formula  space group  functional  low-frequency dielectric constant
Al$_2$Mg$_3$O$_6$  R3m, No. 160  PBEsol  10.1